crystal  space group  method  enthalpy of formation [eV atom⁻¹]
Ta2Au2Ge  P4/m  DFT (r2SCAN)  -0.17
InW$_{2}$N$_{5}$  #66  DFT (r2SCAN)  -0.23
Cr4Pd  I4/m  r2SCAN+rVV10  0.06
Ca3Y3Ni4Al6O24  R-3c  DFT (r2SCAN)  -2.73
TiMnAs  #62  DFT (r2SCAN)  -0.76
ZrWTe$_{4}$  #12  r2SCAN+rVV10  -0.49
LiSbN$_{2}$  #166  DFT (r2SCAN)  -0.06
Au₂O₆RuSc  Imma  DFT (r2SCAN)  -1.34